HNMe2 adsorbed on amorphous SiO2 with 4.1 Si-CH3 per nm², molecular adsorption, coverage 0.69 nm⁻²
functional: ωB97M-V//r2SCAN+rVV10
remark: not checked against measurements; one small patch, and a learned potential made the glass
adsorption energy (negative if bound): -0.55 eV